First-principles data

Crystal & System & Method & Remark & Activation energy E$_{a}$ [eV] & Energy barrier of the back reaction from the adsorbed products [eV] & Overall activation energy with desorption included, taken as the largest climb from any state to a later one [eV] \\
\hline
clean β-Si$_{3}$N$_{4}$(0001) & etch step *NH2 + *NH → *N + NH3(g) (NH3 forming from NH2 and a neighbouring NH; once the site has reacted with 3 HF), 1.50 nm² cell & RPBE//r²SCAN+rVV10 & not checked against measurements; the initial surface may have a lower form; the surface is metastable, as it has a lower form & 0.93 & 1.18 & 1.35 \\